Relaxed structures from a DFT study of interstitial C at the C core of the 90° Shockley partial in SiC (F-43m)

They can include metastable forms and reference structures, such as a clean host or a free molecule. Learned potentials proposed many of the starting structures, and made any amorphous part.

The defect in the dipole's cell (C289Si288), relaxed in r2SCAN:
577
Lattice="15.0888 -15.1411 0.0158 16.9147 15.1411 -0.0209 0 0 12.3218" pbc="T T T"
C 15.719 -12.926 0.013
Si 17.467 -12.287 0.014
C 12.077 -10.395 0.01
Si 13.854 -9.768 0.009
C 8.459 -7.861 0.013
C 13.828 -7.876 0.007
Si 15.608 -7.254 0.006
C 15.632 -5.37 0.006
Si 22.654 -4.812 0.004
Si 6.6 -4.695 0.01
Si 17.414 -4.745 0.004
C 22.651 -2.956 0.006
C 17.508 -2.875 0.006
C 27.815 -2.859 0.007
C 6.522 -2.804 0.006
C 12.186 -2.816 0.001
Si 24.352 -2.256 0.018
Si 2.874 -2.199 0.012
Si 14.023 -2.192 0.004
Si 19.303 -2.229 0
C 19.585 -0.424 0.002
C 24.227 -0.371 0.036
C 2.62 -0.311 0.036
C 14.283 -0.31 0.005
Si 0.819 0.323 0.01
Si 16.091 0.317 -0.003
Si 6.054 0.359 0.018
C 21.883 2.085 0.01
C 16.291 2.21 0.001
C 27.303 2.209 -0.005
Si 18.109 2.822 0.002
Si 23.669 2.781 0.028
Si 12.828 2.907 0
C 18.168 4.721 0.001
C 23.609 4.696 0.015
C 12.869 4.776 0.001
Si 19.971 5.326 0.004
Si 14.633 5.385 -0.001
Si 25.392 5.364 -0.002
C 19.977 7.235 -0.001
C 14.634 7.267 -0.002
Si 11.1 7.867 0
Si 16.402 7.889 -0.005
Si 21.763 7.877 0.002
C 11.071 9.737 0.008
C 16.36 9.779 -0.008
C 21.732 9.782 -0.006
Si 12.811 10.393 -0.004
Si 18.127 10.406 -0.01
C 18.028 12.297 -0.014
Si 14.458 12.931 -0.016
Si 10.911 0.508 0.138
Si 8.814 0.509 1.167
C 9.404 -2.728 1.449
C 20.037 -10.37 1.531
Si 16.515 -9.773 1.549
C 11.149 -7.857 1.547
C 16.489 -7.89 1.547
C 21.776 -7.884 1.535
Si 18.255 -7.263 1.544
Si 23.544 -7.287 1.541
Si 12.942 -7.236 1.548
C 18.27 -5.39 1.547
C 23.529 -5.433 1.544
C 7.55 -5.295 1.546
C 12.964 -5.341 1.548
Si 20.037 -4.786 1.546
Si 9.365 -4.655 1.508
Si 14.765 -4.724 1.547
Si 16.676 -2.208 1.538
Si 26.937 -2.228 1.549
Si 11.331 -2.145 1.527
C 16.905 -0.324 1.542
C 26.735 -0.337 1.548
Si 18.755 0.27 1.479
Si 24.942 0.281 1.523
Si 30.193 0.327 1.53
C 3.268 2.226 1.536
C 13.652 2.227 1.54
C 18.996 2.172 1.525
C 8.453 2.324 1.467
Si 20.861 2.736 1.516
Si 4.99 2.901 1.518
Si 15.435 2.85 1.538
Si 10.204 2.953 1.524
C 15.501 4.741 1.538
C 20.88 4.667 1.53
C 26.307 4.735 1.539
C 10.223 4.804 1.534
Si 6.702 5.4 1.506
Si 11.991 5.395 1.538
Si 17.285 5.362 1.535
C 22.679 7.24 1.542
C 11.984 7.265 1.541
C 17.294 7.257 1.535
Si 13.745 7.89 1.536
Si 19.077 7.88 1.534
C 13.704 9.772 1.533
C 19.042 9.78 1.532
Si 15.459 10.405 1.53
Si 20.822 10.425 1.532
C 15.363 12.294 1.522
Si 17.109 12.933 1.524
C 16.898 14.825 1.525
C 13.071 -12.92 1.554
Si 14.832 -12.289 1.555
C 14.751 -10.401 1.551
Si 11.175 -9.76 1.553
Si 7.551 -7.227 1.555
Si 25.272 -4.796 1.552
C 20.091 -2.92 1.555
C 25.226 -2.911 1.553
C 3.824 -2.818 1.556
C 14.861 -2.835 1.551
Si 21.843 -2.365 1.573
Si 5.609 -2.146 1.569
C 5.34 -0.259 1.616
C 11.75 -0.294 1.589
Si 3.487 0.341 1.567
Si 13.494 0.333 1.559
C 24.617 2.157 1.594
Si 26.393 2.84 1.554
Si 22.681 5.308 1.55
C 22.295 -0.558 1.808
C 23.639 -0.492 2.66
C 9.09 -0.274 2.893
Si 8.597 -2.101 3.022
Si 7.584 2.948 3.015
C 7.586 4.803 3.041
C 15.727 -12.925 3.096
Si 17.476 -12.288 3.096
C 12.082 -10.394 3.094
C 17.403 -10.405 3.089
Si 13.857 -9.766 3.092
Si 19.156 -9.766 3.082
C 8.448 -7.878 3.094
C 13.831 -7.875 3.088
C 19.13 -7.897 3.084
Si 15.611 -7.252 3.087
Si 20.891 -7.287 3.08
Si 10.243 -7.22 3.084
C 15.635 -5.365 3.087
C 20.888 -5.434 3.087
C 10.253 -5.296 3.071
Si 22.652 -4.877 3.097
Si 12.076 -4.697 3.087
Si 17.416 -4.741 3.084
Si 6.651 -4.639 3.092
C 22.647 -3.056 3.107
C 17.505 -2.857 3.088
C 27.83 -2.865 3.078
C 12.152 -2.8 3.098
C 6.643 -2.671 3.092
Si 24.333 -2.42 3.085
Si 2.868 -2.201 3.09
Si 14.009 -2.186 3.092
Si 19.285 -2.242 3.081
C 19.487 -0.357 3.076
C 2.631 -0.31 3.091
C 14.276 -0.303 3.116
C 29.365 -0.314 3.073
Si 21.249 0.241 3.075
Si 0.835 0.323 3.08
Si 16.084 0.321 3.085
Si 27.565 0.325 3.062
Si 10.862 0.352 3.091
C 21.694 2.11 3.095
C 11.019 2.244 3.058
C 16.293 2.211 3.076
C 27.317 2.214 3.09
C 5.829 2.35 3.07
Si 23.602 2.69 3.123
Si 18.106 2.825 3.06
Si 12.795 2.863 3.073
Si 29.086 2.856 3.079
C 23.579 4.64 3.1
C 12.849 4.747 3.076
C 18.171 4.725 3.071
Si 19.973 5.334 3.065
Si 25.374 5.338 3.081
Si 9.347 5.406 3.068
Si 14.623 5.37 3.075
C 19.985 7.248 3.07
C 9.338 7.263 3.073
C 14.628 7.255 3.074
Si 11.099 7.878 3.078
Si 16.399 7.883 3.073
Si 21.778 7.894 3.075
C 11.068 9.753 3.081
C 16.357 9.773 3.07
C 21.763 9.821 3.071
Si 12.817 10.39 3.072
Si 18.125 10.403 3.07
C 18.025 12.294 3.065
Si 14.47 12.932 3.062
Si 6.018 0.5 3.218
C 23.497 -0.341 4.06
Si 8.109 0.512 4.253
C 13.072 -12.925 4.642
Si 14.834 -12.291 4.639
C 14.75 -10.402 4.633
C 20.036 -10.367 4.632
Si 11.165 -9.769 4.632
Si 16.516 -9.772 4.63
C 11.143 -7.865 4.624
C 16.491 -7.887 4.628
C 21.78 -7.885 4.62
Si 18.258 -7.259 4.624
Si 23.548 -7.289 4.634
Si 7.546 -7.232 4.633
Si 12.938 -7.241 4.626
C 18.275 -5.381 4.626
C 23.539 -5.436 4.641
C 7.547 -5.301 4.631
C 12.964 -5.348 4.623
Si 20.044 -4.78 4.625
Si 25.278 -4.794 4.642
Si 9.36 -4.659 4.623
Si 14.765 -4.727 4.625
C 20.104 -2.902 4.629
C 25.234 -2.899 4.646
C 3.806 -2.837 4.624
C 14.864 -2.84 4.627
C 9.396 -2.732 4.62
Si 21.866 -2.366 4.635
Si 16.671 -2.207 4.625
Si 26.949 -2.243 4.608
Si 5.574 -2.148 4.629
C 22.125 -0.468 4.573
C 26.728 -0.354 4.558
C 16.902 -0.322 4.628
Si 18.692 0.308 4.615
Si 30.209 0.323 4.609
C 3.263 2.226 4.626
C 13.64 2.229 4.62
C 18.954 2.195 4.615
C 8.445 2.322 4.55
Si 15.431 2.849 4.615
Si 20.787 2.806 4.61
Si 26.375 2.823 4.634
Si 4.987 2.906 4.622
Si 10.2 2.907 4.597
C 15.499 4.739 4.616
C 20.853 4.705 4.615
C 26.291 4.72 4.622
C 10.22 4.774 4.604
Si 22.662 5.318 4.622
Si 6.704 5.396 4.594
Si 11.986 5.385 4.615
Si 17.285 5.358 4.613
C 22.672 7.244 4.616
C 11.982 7.258 4.616
C 17.293 7.252 4.613
Si 13.746 7.881 4.613
Si 19.075 7.875 4.612
C 13.707 9.76 4.608
C 19.037 9.772 4.609
Si 15.461 10.399 4.609
Si 20.815 10.415 4.61
C 15.368 12.289 4.603
Si 17.115 12.93 4.607
C 16.922 14.825 4.607
Si 11.286 -2.148 4.653
C 5.167 -0.285 4.685
C 11.565 -0.264 4.697
Si 3.425 0.332 4.652
Si 13.426 0.346 4.65
C 24.581 2.126 4.713
Si 25.002 0.277 5.034
C 7.827 -0.283 5.963
C 27.828 -2.9 6.147
Si 8.316 -2.136 6.095
C 19.544 -0.34 6.134
C 29.364 -0.332 6.139
Si 21.366 0.265 6.127
Si 27.569 0.271 6.112
C 21.671 2.153 6.142
C 5.881 2.254 6.146
Si 7.594 2.933 6.103
C 7.585 4.788 6.127
Si 9.349 5.387 6.144
Si 12.819 10.37 6.147
C 18.03 12.292 6.15
Si 14.465 12.913 6.14
C 15.727 -12.926 6.18
Si 17.473 -12.285 6.178
C 12.064 -10.409 6.173
C 17.404 -10.398 6.171
Si 13.847 -9.773 6.173
Si 19.155 -9.745 6.164
C 8.444 -7.88 6.175
C 13.824 -7.88 6.168
C 19.138 -7.873 6.164
Si 15.608 -7.253 6.168
Si 20.905 -7.261 6.161
Si 10.242 -7.235 6.164
C 15.634 -5.364 6.168
C 20.919 -5.388 6.165
C 10.267 -5.325 6.151
Si 22.69 -4.798 6.18
Si 6.599 -4.696 6.17
Si 12.083 -4.711 6.163
Si 17.418 -4.737 6.166
C 17.509 -2.85 6.166
C 22.738 -2.909 6.181
C 6.522 -2.805 6.167
C 12.182 -2.82 6.163
Si 2.876 -2.201 6.175
Si 14.018 -2.193 6.167
Si 19.296 -2.226 6.165
C 2.629 -0.312 6.203
C 14.277 -0.31 6.169
Si 0.833 0.322 6.181
Si 16.075 0.323 6.163
Si 6.054 0.359 6.181
C 16.282 2.212 6.161
C 27.282 2.165 6.17
C 11.077 2.353 6.153
Si 18.087 2.836 6.16
Si 23.533 2.755 6.2
Si 29.063 2.838 6.162
Si 12.83 2.908 6.16
C 18.162 4.728 6.159
C 23.555 4.676 6.169
C 12.87 4.778 6.158
Si 19.96 5.344 6.16
Si 25.357 5.334 6.161
Si 14.636 5.384 6.159
C 9.342 7.241 6.151
C 19.972 7.243 6.157
C 14.635 7.265 6.157
Si 11.099 7.866 6.157
Si 16.404 7.885 6.156
Si 21.761 7.879 6.157
C 11.068 9.739 6.166
C 16.36 9.774 6.152
C 21.732 9.782 6.152
Si 18.128 10.401 6.152
Si 24.502 -2.313 6.288
Si 10.912 0.507 6.3
C 25.059 -0.496 6.767
Si 8.815 0.508 7.328
C 26.578 -0.487 7.501
C 9.404 -2.729 7.61
C 22.102 -0.39 7.636
C 8.454 2.322 7.628
C 13.068 -12.931 7.712
Si 14.829 -12.293 7.716
C 14.747 -10.404 7.711
C 20.037 -10.371 7.692
Si 11.139 -9.797 7.713
Si 16.514 -9.771 7.71
C 11.132 -7.882 7.707
C 16.491 -7.886 7.707
C 21.776 -7.888 7.696
Si 18.26 -7.254 7.705
Si 23.544 -7.3 7.703
Si 7.547 -7.228 7.716
Si 12.93 -7.249 7.709
C 23.536 -5.455 7.707
C 18.28 -5.375 7.704
C 7.548 -5.296 7.706
C 12.959 -5.349 7.709
Si 20.052 -4.761 7.705
Si 9.364 -4.657 7.669
Si 14.762 -4.727 7.709
C 20.121 -2.879 7.697
C 3.824 -2.82 7.718
C 14.86 -2.835 7.712
Si 21.889 -2.279 7.706
Si 26.953 -2.324 7.703
Si 16.673 -2.205 7.709
Si 5.609 -2.147 7.731
Si 11.33 -2.146 7.69
C 16.905 -0.319 7.704
Si 3.49 0.34 7.732
Si 13.494 0.334 7.726
Si 18.718 0.305 7.697
Si 30.18 0.316 7.687
C 3.271 2.225 7.699
C 13.653 2.228 7.703
C 18.961 2.193 7.701
Si 26.274 2.733 7.705
Si 20.793 2.802 7.707
Si 4.991 2.901 7.679
Si 15.437 2.851 7.709
Si 10.206 2.951 7.685
C 15.502 4.741 7.703
C 20.855 4.704 7.703
C 26.251 4.671 7.695
C 10.224 4.8 7.696
Si 22.659 5.33 7.714
Si 6.702 5.397 7.667
Si 11.991 5.392 7.697
Si 17.287 5.36 7.706
C 11.984 7.26 7.7
C 17.295 7.254 7.7
C 22.671 7.251 7.7
Si 13.745 7.884 7.698
Si 19.078 7.877 7.701
C 13.702 9.764 7.696
C 19.042 9.777 7.696
Si 15.457 10.398 7.692
Si 20.822 10.423 7.694
C 15.36 12.285 7.685
Si 17.106 12.928 7.687
C 16.891 14.821 7.688
Si 25.281 -4.842 7.752
C 25.256 -3.007 7.81
C 5.342 -0.26 7.779
C 11.75 -0.294 7.752
C 24.378 2.112 7.771
Si 23.856 0.239 7.944
C 9.09 -0.274 9.054
C 12.063 -10.415 9.248
C 17.401 -10.405 9.248
Si 13.845 -9.777 9.249
Si 19.155 -9.765 9.242
C 13.825 -7.884 9.247
C 19.13 -7.895 9.242
Si 15.608 -7.255 9.246
Si 20.891 -7.282 9.237
Si 10.24 -7.223 9.244
C 15.636 -5.367 9.245
C 20.89 -5.428 9.24
C 10.254 -5.297 9.231
Si 22.652 -4.857 9.237
Si 12.076 -4.698 9.249
Si 17.419 -4.738 9.245
C 22.655 -3.038 9.223
C 17.513 -2.853 9.242
Si 19.3 -2.23 9.242
Si 8.597 -2.101 9.183
C 19.532 -0.347 9.238
C 29.28 -0.329 9.187
Si 0.826 0.322 9.241
Si 21.325 0.254 9.197
Si 27.414 0.275 9.151
C 11.019 2.243 9.221
C 27.265 2.173 9.214
C 5.83 2.349 9.231
Si 29.051 2.829 9.22
Si 7.584 2.946 9.176
Si 12.795 2.863 9.237
C 12.849 4.747 9.238
C 18.173 4.723 9.249
C 7.585 4.8 9.202
Si 25.362 5.34 9.24
Si 9.346 5.4 9.231
Si 14.623 5.37 9.241
C 19.986 7.247 9.245
C 9.337 7.253 9.236
C 14.626 7.256 9.24
Si 11.102 7.857 9.249
Si 16.398 7.882 9.239
Si 21.777 7.897 9.243
C 16.355 9.773 9.234
C 21.763 9.823 9.234
Si 12.814 10.373 9.244
Si 18.123 10.401 9.234
C 18.021 12.292 9.228
Si 14.454 12.923 9.22
C 15.726 -12.927 9.254
Si 17.474 -12.289 9.256
C 8.447 -7.876 9.253
Si 6.651 -4.638 9.253
C 27.827 -2.886 9.259
C 12.154 -2.8 9.259
C 6.643 -2.671 9.253
Si 24.336 -2.352 9.332
Si 2.865 -2.203 9.252
Si 14.012 -2.186 9.257
C 2.625 -0.311 9.254
C 14.283 -0.303 9.279
Si 16.096 0.321 9.269
Si 10.862 0.352 9.254
C 21.679 2.141 9.252
C 16.297 2.211 9.251
Si 18.112 2.823 9.262
Si 23.544 2.777 9.301
C 23.557 4.693 9.267
Si 19.975 5.332 9.258
C 11.078 9.713 9.266
Si 6.019 0.499 9.38
C 23.844 -0.534 9.66
Si 8.109 0.512 10.415
C 22.366 -0.546 10.474
Si 21.861 -2.342 10.743
C 26.717 -0.348 10.746
C 8.444 2.322 10.712
C 13.055 -12.929 10.783
Si 14.823 -12.297 10.79
C 14.745 -10.407 10.79
C 20.034 -10.369 10.791
Si 11.169 -9.764 10.788
Si 16.512 -9.775 10.788
C 11.148 -7.861 10.783
C 16.487 -7.891 10.787
C 21.775 -7.887 10.778
Si 18.255 -7.261 10.782
Si 23.541 -7.285 10.789
Si 7.55 -7.226 10.794
Si 12.94 -7.24 10.786
C 18.272 -5.387 10.783
C 23.527 -5.432 10.792
C 7.549 -5.298 10.792
C 12.967 -5.346 10.783
Si 20.04 -4.777 10.779
Si 25.274 -4.804 10.811
Si 9.363 -4.657 10.783
Si 14.768 -4.727 10.787
C 20.101 -2.91 10.774
C 25.23 -2.944 10.837
C 3.806 -2.837 10.785
C 14.871 -2.84 10.787
C 9.397 -2.73 10.781
Si 16.685 -2.208 10.792
Si 26.922 -2.241 10.786
Si 5.574 -2.148 10.79
Si 11.288 -2.147 10.813
C 5.165 -0.286 10.845
C 16.934 -0.325 10.791
Si 3.423 0.332 10.811
Si 13.43 0.346 10.813
Si 18.782 0.27 10.834
Si 30.151 0.318 10.75
C 3.261 2.225 10.786
C 13.64 2.23 10.783
C 18.995 2.174 10.804
C 24.599 2.179 10.8
Si 20.849 2.741 10.823
Si 15.433 2.848 10.785
Si 26.371 2.835 10.772
Si 4.985 2.906 10.782
Si 10.199 2.906 10.759
C 15.498 4.74 10.782
C 20.876 4.674 10.805
C 26.303 4.734 10.774
C 10.219 4.773 10.767
Si 22.671 5.332 10.804
Si 6.702 5.396 10.752
Si 11.986 5.38 10.781
Si 17.285 5.358 10.784
C 11.985 7.248 10.786
C 17.292 7.253 10.779
C 22.674 7.253 10.787
Si 13.744 7.883 10.782
Si 19.076 7.875 10.781
C 13.704 9.765 10.783
C 19.037 9.772 10.773
Si 15.457 10.405 10.774
Si 20.815 10.415 10.773
C 15.359 12.296 10.766
Si 17.106 12.933 10.766
C 16.887 14.826 10.756
C 11.567 -0.263 10.857
Si 24.931 0.288 10.854
C 7.827 -0.283 12.124
C 17.4 -10.402 12.33
Si 19.151 -9.751 12.323
C 19.13 -7.883 12.324
Si 20.894 -7.271 12.318
Si 10.253 -7.222 12.324
C 20.895 -5.41 12.324
C 10.272 -5.316 12.311
Si 12.088 -4.705 12.323
Si 8.316 -2.136 12.255
C 29.344 -0.316 12.311
Si 22.343 0.171 12.305
Si 27.542 0.314 12.296
C 5.88 2.254 12.307
C 11.075 2.353 12.315
Si 7.593 2.935 12.263
Si 29.076 2.852 12.312
C 7.583 4.791 12.287
Si 9.347 5.392 12.304
C 9.339 7.249 12.31
